Computed values

With r2SCAN+rVV10//rev-vdW-DF2, we obtain for Co(CO)(NO) adsorbed on Co/Si-terminated CoSi2(110) (remark: the same calculation in rev-vdW-DF2 missed its lab check) a ΔE_f (vs. Co(s), CH4(g), H2O(g), NH3(g), H2(g)) of 3.59 eV. Calculations on Ru(tmm) adsorbed on Ru(10-15) (tmm: trimethylenemethane) with r2SCAN+rVV10//rev-vdW-DF2 (remark: the same calculation in rev-vdW-DF2 missed its lab check) yield a formation energy relative to Ru(s), CH4(g) and H2(g) of 2.56 eV. Calculations on a-In-Ga-Zn-O (In:Ga:Zn = 5:1:3) containing an F_i defect (at a site where it rests at charge -1 as a fluoride ion, with F bonded to Ga at 2.01 Å, In at 2.24 Å, Zn at 2.44 Å, Fermi level at the conduction band minimum, against ½F2) with DD-PBE0 (remark: a learned potential made the glass; not checked against measurements; one site in one model) yield an energy of formation for charge state -1 of -3.43 eV. Calculations on O interstitial in amorphous In-Ga-O (In:Ga = 2:1) (at a site where it rests at charge 0 as a peroxide ion, with O bonded to Ga at 1.90 Å, In at 2.28 Å, and O bonded to Ga at 1.89 Å, In at 2.48 Å, Fermi level at the conduction band minimum, against ½O2) with DD-PBE0 (remark: a learned potential made the glass; not checked against measurements, and a related check on crystals missed; one site in one model) yield an energy of formation for charge state 0 of 0.80 eV and an energy of formation for charge state -2 of -1.19 eV. Calculations on Hf(HBr)(NH) on the mixed hafnium/nitrogen-terminated HfN (100) surface with RPBE//rev-vdW-DF2 (remark: the same calculation in rev-vdW-DF2 missed its lab check; the program warned about an electronic state; a pose with a barely broken bond is lower; some starts fell apart, so it may be short-lived) yield a formation energy referenced to solid Hf and gas-phase HBr, NH3 and H2 of 0.25 eV. With rev-vdW-DF2, we obtain for an atom of hydrogen bound to the Si-terminated (112) face of tetragonal MoSi2 already covered with 4.8 extra silicon atoms per square nanometer (1.24 nm² cell) (remark: this method missed its lab check on clean surfaces) a formation energy w.r.t. H2 gas of -0.51 eV and a ΔΔE_ads vs. clean surface (positive = weaker binding) of 0.02 eV. With optB88-vdW//rev-vdW-DF2, we obtain for adsorbed cyclo-C(C)CHCHCHCHCH on the (110) surface of molybdenum (remark: the same calculation in rev-vdW-DF2 missed its lab check) a formation energy relative to CH4(g) and H2(g) of 5.43 eV. Calculations on Cl-doped amorphous In-Zn-O (one Cl_O, In:Zn = 1:1) (at an O site originally bonded to Zn at 1.96 Å, In at 2.09 Å, In at 2.14 Å, Zn at 2.22 Å, Fermi level at the conduction band minimum, against ½Cl2 and ½O2) with HSE06 hybrid DFT (remark: a learned potential made the glass; not checked against measurements; one site in one model; includes a lasting rearrangement of the glass) yield an energy of formation for charge state -1 of 3.20 eV.